Simulation summary

[SevenNet-0 (machine-learned potential)] rhombohedral Sr3Ta2O8 (R-3m), neutral Sr monovacancy (V_Sr) (4-fold site), 52-atom simulation cell, with respect to the elemental phases (remark: doubtful: the cell's symmetry or starting geometry may have kept it from a lower structure): formation energy = 6.6 eV
[GAM] monoclinic Sc3HfAl8 (Cm), neutral Al monovacancy (V_Al) (site 2 of 4), 36-atom simulation cell, with respect to the elemental phases (remark: doubtful: it includes the strain energy of another functional's geometry): formation energy = 3.3 eV
[r²SCAN+D3(BJ)] monoclinic Ba6SSe3Te2 (C2/m), neutral Ba monovacancy (V_Ba) (next to 2 S, 3 Se and 1 Te), 36-atom simulation cell, with respect to the elemental phases (remark: doubtful: it includes the strain energy of another functional's geometry): formation energy = 7.3 eV
[DFT-LDA] monoclinic Ag3TeS3 (P2_1/m), neutral Te-on-Ag antisite (Te_Ag) (5-fold site), 28-atom simulation cell, with respect to the elemental phases (remark: doubtful: it includes the strain energy of another functional's geometry): formation energy = 0.1 eV
[MACE-MPA-0 (machine-learned potential)] orthorhombic Sr2Au2Al (Fdd2), neutral O interstitial (O_i), 30-atom simulation cell, with respect to the elemental phases: formation energy = -4.7 eV
[r²SCAN+D3(BJ)] tetragonal CaAu2GaAl (P4/nmm), neutral Au monovacancy (V_Au) (4-fold site), 30-atom simulation cell, with respect to the elemental phases: formation energy = 1.2 eV
[DFT (PBEsol)] PdKRbBr₄ (Pmmm), neutral K antisite on the Rb site, pure-element reservoirs, 28-atom supercell: formation energy = 0.1 eV
[MACE-MPA-0 (machine-learned potential)] orthorhombic CaMg2MnSe4 (Fmmm), neutral Ca monovacancy (V_Ca), 32-atom simulation cell, with respect to the elemental phases: formation energy = 3.5 eV
[DFT (r2SCAN)] tetragonal MnFeNi14 (P4/mmm), neutral Ni monovacancy (V_Ni) (site 1 of 5), 32-atom simulation cell, with respect to the elemental phases (remark: doubtful: it includes the strain energy of another functional's geometry): formation energy = 1.4 eV
[DFT (PBEsol)] trigonal Mg3Y3AgZn2 (P31m), neutral Y monovacancy (V_Y), 27-atom simulation cell, with respect to the elemental phases: formation energy = 2.6 eV
[PET-OMat-S (machine-learned potential)] tetragonal WMo3Ge5Si3 (P4mm), neutral Si-on-Mo antisite (Si_Mo) (next to 9 Ge and 1 Si), 48-atom simulation cell, with respect to the elemental phases: formation energy = 3.8 eV
[hybrid DFT (HSE06)] Mg3Cd2HgTe6 (Cm), neutral Te vacancy (site 5 of 6), 36-atom cell, from the pure elements (remark: doubtful: it includes the strain energy of another functional's geometry): formation energy = 2.5 eV
[r²SCAN+SOC] tetragonal BaSn2Ge2 (I4/mmm), neutral C interstitial (C_i), 25-atom simulation cell, with respect to the elemental phases (remark: doubtful: it includes the strain energy of another functional's geometry): formation energy = 2.3 eV
[MS-PBEl] hexagonal Ba5Al5P (P-6m2), neutral P-on-Al antisite (P_Al) (6-fold site), 44-atom simulation cell, with respect to the elemental phases (remark: doubtful: it includes the strain energy of another functional's geometry): formation energy = -0.3 eV
[DFT (r2SCAN)] tetragonal La2HfRh4Ge3 (P-4m2), neutral Hf-on-Rh antisite (Hf_Rh) (site 2 of 3), 30-atom simulation cell, with respect to the elemental phases: formation energy = 1.6 eV
[PET-OMAD-S (machine-learned potential)] GeSi7C7Sn (Cm), neutral Ge-on-Si antisite (site 5 of 7), 48-atom cell, from the pure elements: formation energy = 1.1 eV
[r²SCAN+rVV10] orthorhombic RbKZnGe (Amm2), neutral Ge monovacancy (V_Ge) (site 1 of 2), 32-atom simulation cell, with respect to the elemental phases: formation energy = 2.3 eV
[PET-OMAD-S (machine-learned potential)] trigonal CoAl6Ge2 (P31m), neutral Al-on-Ge antisite (Al_Ge), 27-atom simulation cell, with respect to the elemental phases: formation energy = 0.3 eV
[PET-OMAD-S (machine-learned potential)] HfGe2 (Cmcm), neutral Hf vacancy, 30-atom cell, Hf-rich: formation energy = 2.5 eV
[HSE06+D3(BJ)] triclinic Hf2Zr2SnS10 (P-1), neutral S monovacancy (V_S) (next to 2 Hf and 1 Zr), 30-atom simulation cell, with respect to the elemental phases (remark: doubtful: it includes the strain energy of another functional's geometry): formation energy = 4.0 eV
[hybrid DFT (HSE06)] hexagonal Mg6CoSn2 (P-62m), neutral Sn self-interstitial (Sn_i), 27-atom simulation cell, with respect to the elemental phases (remark: doubtful: it includes the strain energy of another functional's geometry): formation energy = 0.2 eV
[SevenNet-0 (machine-learned potential)] monoclinic Sc3ZrO6 (P2_1/m), neutral O monovacancy (V_O) (site 2 of 6), 40-atom simulation cell, with respect to the elemental phases: formation energy = 7.1 eV
[SCAN] hexagonal VCrIr6 (P-6m2), neutral Ir monovacancy (v_Ir) (site 1 of 2), 24-atom simulation cell, with respect to the elemental phases (remark: doubtful: it includes the strain energy of another functional's geometry): formation energy = 3.2 eV
[r²SCAN+SOC] rhombohedral Ga8P5Sb3 (R3), neutral Ga monovacancy (V_Ga) (next to 4 P), 32-atom simulation cell, with respect to the elemental phases (remark: doubtful: it includes the strain energy of another functional's geometry): formation energy = 2.7 eV